Simulation summary

Task: estimate the optB88-vdW//rev-vdW-DF2 result for Pt(MeCp)(CH3)3 adsorbed on Si-terminated PtSi(011) (axes b < a < c) precovered with 3.8 N(CH3)2 per nm² (simulation cell of 1.58 nm² in the surface plane) (remark: the same calculation in rev-vdW-DF2 missed its lab check on clean surfaces; it binds differently on the clean surface).
Answer: change in adsorption energy from the clean surface (positive if weaker) 0.40 eV

Task: estimate the r²SCAN+rVV10//rev-vdW-DF2 result for MoO2I adsorbed on Mo(110) precovered with 10.7 O per nm² (1.12 nm² cell) (remark: the same calculation in rev-vdW-DF2 missed its lab check on clean surfaces; the layer rearranges into a higher form than its reference, and a lower one may exist; a bond is so stretched that an adsorbate may be little more than its pieces; an adsorbed state may be short-lived; the layer has a lower arrangement that the search missed).
Answer: change in adsorption energy from the clean surface (positive if weaker) 2.13 eV

Q: What does optB88-vdW//rev-vdW-DF2 give for H$_{2}$ adsorbed on ethylbenzene-precovered Ru(0001) (1.3 PhEt/nm²) (1.59 nm² cell, PhEt: ethylbenzene) (remark: the same calculation in rev-vdW-DF2 missed its lab check on clean surfaces; it may split as it lands; the clean surface's cell may differ in width)?
A: The change in adsorption energy from the clean surface (positive if weaker) is 0.04 eV.

Task: estimate the rev-vdW-DF2 result for Cp adsorbed on Al/Ni-terminated NiAl(110) precovered with 3.7 I per nm² (simulation cell of 1.64 nm² in the surface plane) (remark: this method missed its lab check on clean surfaces; the clean surface's cell may differ in width).
Answer: change in adsorption energy from the clean surface (positive if weaker) -0.14 eV